At the LDA level, trigonal Hf1 Mn3 Zr2 [P-3m1] (ferromagnetic) shows a spin polarisation near the Fermi level of -55.89 % and a largest spin moment on one atom of 1.154 μB.

According to r2SCAN, hexagonal Ga1 Mn1 Nb1 [P63/mmc] (remark: doubtful) has a spin polarisation near the Fermi level of 7.69 %, a shear modulus (Hill average) of 77.44 GPa, a Young's modulus (Hill average) of 194.5 GPa, an elastic constant C11 of 263.6 GPa, an elastic constant C12 of 89.93 GPa and an elastic constant C13 of 66.08 GPa.